Task: estimate the r2SCAN+rVV10 result for polar o-Hf0.5Zr0.5O2 with 6.25% of the cations replaced by Ca and 3.12% of the O sites left vacant as compensation ((111) thin film under -2% biaxial strain, one quasirandom Hf15Zr15Ca2O62 supercell) (remark: not checked against measurements).
Answer: mean static dielectric constant at fixed strain 22.5, static relative permittivity ε_r along the film normal at constant strain 24.2, mean optical dielectric constant 4.77, static dielectric constant along the long a axis at fixed strain 19.2, constant-strain static dielectric constant, b-axis component 21.9 and ε_33^S (static, polar axis c) 26.3

Task: estimate the r²SCAN result for an O vacancy (charge +1; the missing O was bonded to 1 Ga and 2 Zn; nearest metals Ga at 1.6 Å, Zn at 1.7 Å, Zn at 2.6 Å, Ga at 3.0 Å and Zn at 3.7 Å) in a-InGaZnO (In:Ga:Zn = 1:3:6) (remark: not checked against measurements; a learned potential made the glass; this form is never the stable one in HSE06).
Answer: In, Ga and H hyperfine-induced ESR width (SD of the full spectrum about its centre) 36.0 mT, standard deviation of the full EPR spectrum due to In, Ga and H hyperfine splittings excluding the largest-contributing nucleus 0.7 mT and spin participation number divided by the number of atoms in the cell (N ≈ 150) 0.050

Task: estimate the PBEsol result for the band of the Si-N stretch of NH2 bonded to Hf and Si (mixed with the motion of the slab's own bonds; one mode per cell) at the reacting site after the step N-H* + Hf(NEtMe)4 → N-Hf(NEtMe)3* + HNEtMe on low-cristobalite SiO2(101) (NH2 coverage: 4.9 nm⁻²) (computational cell 1.6 nm² in area) (remark: one of several forms of this termination; the product may have lower forms).
Answer: average length of the stretching bonds 1.760 angstrom

Task: estimate the rev-vdW-DF2 result for an ordered monolayer of the aminosilane C14H16F17NSi (O-H* + R-SiMe2(NMe2) → O-SiMe2R* + HNMe2, R = 1H,1H,2H,2H-perfluorodecyl) on (0001)-oriented α-Al2O3 with a hydroxylated surface (15.3 bridging OH sites/nm²) (3.41 molecules per square nanometre, with 2 in the computational cell) (remark: this kind of calculation missed its lab check; such tilts were far too large).
Answer: average chain tilt angle with respect to the surface normal 5.5 °

Task: estimate the r²SCAN result for sulfur incorporated on the oxygen sublattice in HfZrO4 (Pc, #7) (polar orthorhombic phase, alternating Hf/Zr (001) layers, charge state 0, O site coordinated by 2 Hf (2.04–2.14 Å) and 1 Zr (2.17 Å)) (remark: such values missed their lab check).
Answer: O 1s XPS binding energy shift from the pristine host (initial-state approximation, one atom 2.6 Å away from the defect center) -0.04 eV, O 1s XPS binding energy shift from the pristine host (initial-state approximation, one atom 2.7 Å away from the defect center) -0.04 eV, average change in oxygen 1s binding energy from its perfect-crystal value for 3 atoms 2.8 Å from the defect center (initial-state approximation) -0.06 eV, initial-state ΔE_B(O 1s), defective minus perfect crystal, for a single atom 3.0 Å from the defect centre (lower signed value of 2 site types there) -0.14 eV, initial-state O 1s core-level shift (CLS, binding-energy scale) from pristine bulk for one atom in the shell 3.0 Å from the defect center, higher in value of the shell's 2 site classes 0.09 eV and initial-state ΔE_B(O 1s), defective minus perfect crystal, for a single atom 3.1 Å from the defect centre (lower signed value of 2 site types there) 0.03 eV

Task: estimate the rev-vdW-DF2 result for SiOC(CH3)(CHC(CH3)(O)) adsorbed on the Si termination of IrSi(011) (unit cell with b < a < c) (remark: this method missed its lab check).
Answer: formation energy relative to CH4(g), H2O(g), SiH4(g) and H2(g) 2.56 eV

Task: estimate the r²SCAN result for an In atom (with a share of the trapped electrons; neighbours O at 2.11, 2.26, 2.26 and 2.30 Å; nearest metal Zn at 2.55 Å; 1.87 Å from the defect) at an O vacancy holding one H (charge -1; as H on metal; the missing O was bonded to 3 In and 1 Zn; nearest metals Zn at 1.6 Å, In at 1.9 Å, In at 2.4 Å, In at 2.4 Å and Ga at 3.5 Å) in InGaZnO4 with an amorphous structure (remark: a learned potential made the glass; metals trap two of the electrons, and in HSE06 such forms are almost never as stable as charge +1).
Answer: change in s-orbital occupation in the atomic sphere relative to the same atom in the defect-free structure 0.18

Q: What does optB88-vdW//r2SCAN+rVV10 give for the reaction O-[C4H12NSi]* + HfI4 → O-HfI3* + [C4H12NSi]I at a full inhibitor layer of bis(dimethylamino)dimethylsilane (bound by SiMe2(NMe2)2 + H* → SiC4H12N* + C2H7N; 1.7 per nm²) on amorphous HfO2 with 6.7 OH per nm² (1.19 nm² cell) (remark: not checked against measurements; one patch of a glass that a learned potential made)?
A: The reaction energy to the adsorbed products, relative to the separated reactants is -0.40 eV and the net reaction energy with reactants and products at infinite separation is 0.01 eV.